Simulation summary

| Compound | Case | Theory | Remark | Stable charge with the Fermi level at the VBM of amorphous In3GaZn2O8 [e] | Stable charge with the Fermi level at the CBM of amorphous In3GaZn2O8 [e] |
|---|---|---|---|---|---|
| missing In atom near the interface of amorphous Al2O3 with amorphous In3GaZn2O8 | a-In3GaZn2O8 side of interface 1, d = 2.3 Å | TASK | one site in one model; shallow levels aren't counted; includes a wider rearrangement of the stack | 2 | -3 |